- monoclinic Hf0.5Zr0.5O2 (P21/c), epitaxially strained to the (011) plane of the polar phase at -2% biaxial strain, in its own lowest-energy orientation, single Hf16Zr16O64 SQS: HSE06 on r²SCAN+rVV10 geometries (remark: not checked against measurements) highest filled level relative to the polar Pca21 film's (aligned at the anions) -0.09 eV, lowest empty level relative to the polar Pca21 film's (aligned at the anions) -0.18 eV
- Be-substituted m-phase HfO2 (P21/c) with a Be cation fraction of 3.12% and a compensating O-vacancy fraction of 1.56%, epitaxially strained to the (001) plane of the polar phase at 0% biaxial strain, in its own lowest-energy orientation, single Hf31BeO63 SQS: HSE06 on r²SCAN+rVV10 geometries (remark: not checked against measurements) highest filled level relative to the polar Pca21 film's (aligned at the anions) 0.03 eV, lowest empty level relative to the polar Pca21 film's (aligned at the anions) -0.05 eV
- monoclinic (P21/c) Hf0.5Zr0.5O2 with Ti on 12.5% of the cation sites, clamped to the polar phase's (111) plane at 0% biaxial strain, in its own lowest orientation, one quasi-random Hf14Zr14Ti4O64 cell: HSE06 on r²SCAN+rVV10 geometries (remark: not checked against measurements; the monoclinic phase is strongly distorted) highest filled level relative to the polar Pca21 film's (aligned at the anions) -0.14 eV, lowest empty level relative to the polar Pca21 film's (aligned at the anions) 0.08 eV
- Ti-doped tetragonal HfO2 (P42/nmc) with 12.5% of the cation sites substituted, epitaxially strained to the (111) plane of the polar phase at 0% biaxial strain, in its own lowest-energy orientation, single Hf28Ti4O64 SQS: HSE06 on r²SCAN+rVV10 geometries (remark: not checked against measurements; the tetragonal cell is distorted, and is tetragonal only on average) highest filled level relative to the polar Pca21 film's (aligned at the anions) -0.13 eV, lowest empty level relative to the polar Pca21 film's (aligned at the anions) 0.25 eV
- monoclinic Hf0.5Zr0.5O2, space group P21/c, anion-doped with nitrogen (3.12% of anion sites) and containing 1.56% compensating oxygen vacancies, epitaxially strained to the (111) plane of the polar phase at +2% biaxial strain, in its own lowest-energy orientation, single Hf16Zr16O61N2 SQS: HSE06 on r²SCAN+rVV10 geometries (remark: not checked against measurements) highest filled level relative to the polar Pca21 film's (aligned at the anions) 0.01 eV, lowest empty level relative to the polar Pca21 film's (aligned at the anions) 0.07 eV
- Er-doped orthorhombic Pbcn HfO2 with 6.25% of cation sites doped and charge-compensating O vacancies on 1.56% of O sites, epitaxially strained to the (001) plane of the polar phase at -2% biaxial strain, in its own lowest-energy orientation, single Hf30Er2O63 SQS: HSE06 on r²SCAN+rVV10 geometries (remark: not checked against measurements; 4f levels left out) highest filled level relative to the polar Pca21 film's (aligned at the anions) -0.34 eV, lowest empty level relative to the polar Pca21 film's (aligned at the anions) -0.26 eV
- tetragonal P42/nmc HfO2 with Y substituting 12.5% of the cation sites and charge-compensating vacancies on 3.12% of the O sites, epitaxially strained to the (001) plane of the polar phase at 0% biaxial strain, in its own lowest-energy orientation, single Hf28Y4O62 SQS: HSE06 on r²SCAN+rVV10 geometries (remark: not checked against measurements; the tetragonal cell is distorted, and is tetragonal only on average) highest filled level relative to the polar Pca21 film's (aligned at the anions) -0.01 eV, lowest empty level relative to the polar Pca21 film's (aligned at the anions) 0.51 eV
- Y,Ta co-doped antipolar orthorhombic Pbca HfO2 with 6.25% Y and 6.25% Ta on the cation sites, epitaxially strained to the (001) plane of the polar phase at -2% biaxial strain, in its own lowest-energy orientation, single Hf28Y2Ta2O64 SQS: HSE06 on r²SCAN+rVV10 geometries (remark: not checked against measurements) highest filled level relative to the polar Pca21 film's (aligned at the anions) -0.14 eV, lowest empty level relative to the polar Pca21 film's (aligned at the anions) -0.18 eV
- Sr-substituted Pbca Hf0.5Zr0.5O2 (antipolar orthorhombic), Sr/(all cations) = 6.25%, compensating O vacancy site fraction = 3.12%, epitaxially strained to the (001) plane of the polar phase at +2% biaxial strain, in its own lowest-energy orientation, single Hf15Zr15Sr2O62 SQS: HSE06 on r²SCAN+rVV10 geometries (remark: not checked against measurements) highest filled level relative to the polar Pca21 film's (aligned at the anions) -0.15 eV, lowest empty level relative to the polar Pca21 film's (aligned at the anions) 0.34 eV
- Ca-substituted m-phase HfO2 (P21/c) with a Ca cation fraction of 6.25% and a compensating O-vacancy fraction of 3.12%, epitaxially strained to the (001) plane of the polar phase at 0% biaxial strain, in its own lowest-energy orientation, single Hf30Ca2O62 SQS: HSE06 on r²SCAN+rVV10 geometries (remark: not checked against measurements) highest filled level relative to the polar Pca21 film's (aligned at the anions) -0.05 eV, lowest empty level relative to the polar Pca21 film's (aligned at the anions) -0.08 eV
- tetragonal P42/nmc HfO2 with Gd substituting 12.5% of the cation sites and charge-compensating vacancies on 3.12% of the O sites, epitaxially strained to the (001) plane of the polar phase at +2% biaxial strain, in its own lowest-energy orientation, single Hf28Gd4O62 SQS: HSE06 on r²SCAN+rVV10 geometries (remark: not checked against measurements; the tetragonal cell is distorted, and is tetragonal only on average; 4f levels left out) highest filled level relative to the polar Pca21 film's (aligned at the anions) 0.06 eV, lowest empty level relative to the polar Pca21 film's (aligned at the anions) 0.54 eV
- La-substituted m-phase Hf0.5Zr0.5O2 (P21/c) with a La cation fraction of 12.5% and a compensating O-vacancy fraction of 3.12%, epitaxially strained to the (001) plane of the polar phase at +2% biaxial strain, in its own lowest-energy orientation, single Hf14Zr14La4O62 SQS: HSE06 on r²SCAN+rVV10 geometries (remark: not checked against measurements; the polar phase is strongly distorted) highest filled level relative to the polar Pca21 film's (aligned at the anions) 0.01 eV, lowest empty level relative to the polar Pca21 film's (aligned at the anions) -0.04 eV
- tetragonal (P42/nmc) ZrO2 co-doped with 6.25 at.% La and 6.25 at.% Nb (cation basis), epitaxially strained to the (001) plane of the polar phase at -2% biaxial strain, in its own lowest-energy orientation, single Zr28La2Nb2O64 SQS: HSE06 on r²SCAN+rVV10 geometries (remark: not checked against measurements) highest filled level relative to the polar Pca21 film's (aligned at the anions) -0.12 eV, lowest empty level relative to the polar Pca21 film's (aligned at the anions) 0.04 eV
- polar orthorhombic ZrO2 (Pca2₁) with N on 3.12% of anion sites, charge-compensated by vacancies on 1.56% of O sites, clamping: polar-phase (111) plane at 0% biaxial strain, orientation: lowest in energy for this phase, cell: Zr32O61N2: HSE06 on r²SCAN+rVV10 geometries (remark: not checked against measurements) highest filled level relative to the polar Pca21 film's (aligned at the anions) 0.00 eV, lowest empty level relative to the polar Pca21 film's (aligned at the anions) 0.00 eV
- Sn-doped tetragonal ZrO2 (P42/nmc) with 6.25% of the cation sites substituted, epitaxially strained to the (001) plane of the polar phase at -2% biaxial strain, in its own lowest-energy orientation, single Zr30Sn2O64 SQS: HSE06 on r²SCAN+rVV10 geometries (remark: not checked against measurements) highest filled level relative to the polar Pca21 film's (aligned at the anions) -0.11 eV, lowest empty level relative to the polar Pca21 film's (aligned at the anions) 0.14 eV